First-principles data

Q: What does DD-r2SCAN give for C on Si's site next to a vacancy of N in beta-Si3N4 (P63/m) (on the N site with 3 Si neighbours at a mean 1.73 Å, net spin 0 μB at charge +3 and 1 μB at charge +2) (remark: one charge is never the lowest (negative U))?
A: The mass-weighted displacement ΔQ between the charge states (+3/+2) is 3.98 amu^½ Å and the largest displacement of an atom between the charge states (+3/+2) is 0.51 Å.

Task: estimate the HSE result for Pd on Hf's site in HfZrO4 (P-1) (an ordered alloy) (remark: a further charge may be stable).
Answer: highest stable charge 0.00 e and lowest stable charge -4 e

Task: estimate the HSE result for Hf-site C near the a-HfO2/a-SiO2 interface (at a depth of 0.1 Å in amorphous SiO2 from interface 2, 7-fold coordinated by O) (remark: one site in one model; includes a wider rearrangement of the stack; not converged with the cell's size; this method missed its lab check; includes rebonding).
Answer: mass-weighted displacement ΔQ between the charge states (0/-2) 25.0 amu^½ Å

Task: estimate the r2SCAN on r2SCAN+rVV10 geometries result for an S atom (bonded to H and C, and to Zr of the surface) of intact adsorbed PhSH on hydroxylated monoclinic ZrO2(-111), with 4.5 bridging OH per nm² (coverage 0.75 per nm²) (remark: at best metastable, as a reacted form is lower).
Answer: Bader charge of S (ground state) 0.03 e, Bader charge of S (with the core hole, counting its charge) -0.06 e and adsorbate's gain of Bader electrons with the core hole (which overstates the charge transfer) 0.15

Task: estimate the r2SCAN+rVV10 result for a short-circuited TaC(111)/Zn0.67Mg0.33O(0001)/TaC(111) capacitor with a wurtzite film and C-terminated electrodes (8-cation-layer film, minority cations ordered in zigzag chains, rocksalt TaC electrodes strained to the film lattice, monodomain with sharp interfaces, at the contact where P points toward the electrode) (remark: not checked against measurements).
Answer: areal density of contacts from the film's Zn to the electrode's Ta 14.7 per nm², shortest length of contacts from the film's Zn to the electrode's Ta 3.49 Å, mean length of contacts from the film's Zn to the electrode's Ta 3.49 Å, areal density of contacts from the film's Mg to the electrode's Ta 11.0 per nm², shortest length of contacts from the film's Mg to the electrode's Ta 3.58 Å and mean length of contacts from the film's Mg to the electrode's Ta 3.60 Å

Task: estimate the RPBE//r2SCAN+rVV10 result for the reaction La* + 3 Cl* + 2 C2H6(g) → La vacancy + LaCl(C2H5)2(g) + 2 HCl(g) at a top La atom (originally bonded to 8 Cl) on (10-10) surface of LaCl3 (A = 1.96 nm² per surface cell) (remark: r2SCAN+rVV10 missed its lab check on which materials etch).
Answer: overall reaction energy per atom removed 7.51 eV

Q: What does r2SCAN molecular dynamics give for the recoil ejection of H2O from the surface of 4.9 nm⁻² single-silanol α-cristobalite SiO2(101) modified by 0.6 nm⁻² HCl (0.7042 eV recoil of H2O as a whole along the outward surface normal, no covalent bonds to the surface, O 0.34 Å below the highest atom, 1.63 nm² cell, 0 K, single trajectory) (remark: may be off, as the trajectory didn't conserve energy well)?
A: The force pulling the H2O back (at 19.3 fs) is 0.32 eV/Å, the force pulling the H2O back (at 40.3 fs) is 0.34 eV/Å, the force pulling the H2O back (at 65.8 fs) is 0.24 eV/Å and the force pulling the H2O back (at 95.8 fs) is 0.13 eV/Å.

Q: What does HSE06 on r2SCAN+rVV10 geometries give for polar orthorhombic (Pca21) Hf0.5Zr0.5O2 with Mg on 6.25% of the cation sites and Nb on 12.5% of the cation sites (stress-free, one quasi-random Hf13Zr13Nb4Mg2O64 cell, uniform polarization reversal through the tetragonal structure) (remark: not checked against measurements; the tetragonal structure is distorted)?
A: The switching barrier is 42.2 meV per formula unit.

Q: What does r2SCAN+rVV10 give for the reaction B-O + H2S → B-SH + H-O of one molecule with one B-O bond in borophosphosilicate glass with a 3:2:14 molar ratio of boron to phosphorus to silicon (model composition Si28B6P4O75) (at one 1.37 Å bond of the attacked BO3 unit, selected for low transition-state energy, the leaving O bridging 1 B and 1 Si at an angle of 127°) (remark: not checked against measurements; the glass is a bond-switching model)?
A: The energy of the molecule beside the bond before it reacts (relative to the free gas and the empty glass) is -0.16 eV.

Q: What does r2SCAN + T-matrix and Boltzmann transport give for iridium at the indium position (Ir_In) in indium gallium zinc oxide (ZnInGaO4) (R3m) (ordered structural model, uncharged defect, orientation-averaged) (remark: this method missed its lab check; the real, disordered material conducts heat much less well)?
A: The threshold defect concentration (lowering the lattice thermal conductivity at 300 K by 10%) is 2.2e+20 cm⁻³.

Q: What does r2SCAN+rVV10 give for the reaction Si-Si + CH3OH → Si-OCH3 + H-Si of one molecule with one Si-Si bond in silicon (amorphous, hydrogenated, 10 at.% H, cell formula H12Si108) (cleaving one typical 2.38 Å bond, attacked Si 4-fold and leaving Si 4-fold coordinated by Si, angles to the bond at the leaving atom 96°, 110° and 131°) (remark: barely checked against measurements; a learned potential made the glass; other bonds change too; some cells of the glass have a lower form; probably about 0.2 eV too low, to judge by coupled cluster on molecules; the highest of 2 saddles)?
A: The transition-state energy (relative to the free gas and the empty glass) is 2.84 eV.

Task: estimate the r2SCAN+rVV10 result for the ligand transfer F* + Ga(NMe2)3 → NMe2* + GaF(NMe2)2, which hands NMe2 to a top Zr atom (originally bonded to 6 F) on (100) crystal plane of beta-phase ZrF4, as a surface (A = 1.54 nm² per surface cell).
Answer: length of the new N-Zr bond in the product 1.97 Å